Crystal	Symmetry	System	Theory	Remark	Result	observed
tetragonal yttrium scandium nitride YScN2	P4/mmm	(110)-oriented surface, 11.8 Å thick layer	PBE	-	EA 3.12 eV	-
monoclinic platinum palladium selenide PtPdSe4	P2_1/c	(010)-oriented surface, 5.8 Å thick layer	revPBE	-	vacuum work function 4.85 eV	-
β-Si3N4	-	(0001)-oriented surface, 7.3 Å thick layer	PBE0@PBE	-	calculated band-gap energy 3.95 eV	bulk Si3N4 (amorphous): band gap = 5.0 eV (stoichiometric)
RhTe2	Pa-3	As substituting for Te, 1 in 16	PBEsol	-	electronic density of states near the Fermi level (within about 0.4 eV) 0.602 states/eV per atom	-
Sn2GeSe6	P-31m	neutral Se vacancy, 27-atom cell, from the pure elements	r2SCAN+D3(BJ)	doubtful	formation enthalpy 1.31 eV	-
tetragonal AgCoAl intermetallic	I4mm	-	PBE	doubtful: it includes the strain energy of another functional's geometry	ΔE_f -0.05 eV per atom	-
NaLiGa2S4	I-4	-	PW91	-	volume 22.3 Å3/atom	-
rock-salt InN	Fm-3m	(001)-oriented surface, 9.4 Å thick layer	RPBE	-	vacuum work function 4.07 eV	-